Simulation summary

According to DFT (PBEsol), W3MoO12 (P4) (+2% biaxial strain in the (001) plane) has a volume of 14.0 Å³ per atom.

At the DFT (PBEsol) level, C14 ZrMn2 (P63/mmc) (spins ferromagnetic) shows a net moment of 0.33 μB per atom.